{"formula": "α-CaF2", "case": "Sb on the Ca site", "xc": "r2SCAN meta-GGA", "remark": "this charge state isn't settled", "Sb site-projected magnetic moment inside the PAW augmentation sphere, defect charge -2 [μB]": 0.35}